Computed values

| formula | space group | system | method | remark | result |
|---|---|---|---|---|---|
| bare a-HfO₂ modified by 2:1 Br-for-O replacement (0.8/nm²) | - | recoil ejection of Hf from the surface, kick along the outward normal to the Hf atom, which has 5 Hf-O and 1 Hf-Br bonds to the surface and lies 1.65 Å below the highest atom, 1.19 nm² cell at 0 K | r2SCAN molecular dynamics | not checked against measurements; it probably comes clear as an ion, and the cost of making it neutral is counted; it passes close to another atom; a learned potential made the glass | threshold recoil energy (at which the Hf leaves as HfBrO2) 18.7 eV |
| α-cristobalite SiO2(101) with 4.9 OCH3 per nm² | - | Cl atom (in Cl3Si; bonded to Si; one of 3 alike) of reacted SiCl4 (split into Cl3Si (on O) and CH3Cl (with CH3 from the slab, with no bond to the surface)), coverage 0.61 per nm² | r2SCAN ΔSCF on r2SCAN+rVV10 geometries | not checked against measurements; other products may be lower | core-level Cl 2p3/2 binding-energy shift (relative to Cl bonded to Si in gaseous SiCl4) -1.40 eV; initial-state part of the Cl 2p3/2 shift (relative to Cl bonded to Si in gaseous SiCl4) -0.75 eV; final-state (screening) part of the Cl 2p3/2 shift (relative to Cl bonded to Si in gaseous SiCl4) -0.65 eV |
| the sublimation 1/2 In2(NHtBu)2(NMe2)4(s) → InC8H22N3(g) | - | molecular crystal, space group P21/c, 2 formula units per primitive cell, hypothetical packing copied from the Al analogue | r2SCAN-D4//rev-vdW-DF2 | the same calculation in rev-vdW-DF2 missed its lab check on differences between like compounds; the real compound may be bridged, and far less volatile | static sublimation energy (no vibrations) 176.9 kJ/mol; sublimation enthalpy at 298 K (estimated as the static energy minus 2RT) 171.9 kJ/mol |
| clean a-Al₂O₃ surface | - | etch step SF4(g) → F (on 1 Al) + SF3 (on 1 O) (SF4 breaking its S-F bond), 1.11 nm² cell | r2SCAN+rVV10 | one patch of a glass that a learned potential made | zero-point correction to the reaction energy (from the separated reactants to the product) 0.03 eV |
| Si(111), with one Br on each top Si atom | - | etch step (*Si)3SiBr + HCl(g) → (*Si)2SiBrCl + *SiH (HCl breaking the Si-Si back bond), 1.15 nm² cell | r2SCAN+rVV10 | - | length of the new Si-Cl bond in the product 2.04 Å; length of the new Si-H bond in the product 1.50 Å |
| beta-Si3N4 | P63/m | Ge on Si's site next to P on Si's site, charge 0, spin 1/2, about C1 symmetry, nucleus: Si with 4 N at 1.74 Å, 4.52 Å from the atom with the most spin | r2SCAN on HSE06 geometries | this charge is never the stable one | net spin on the atom (in its Voronoi cell) 0.005 electrons |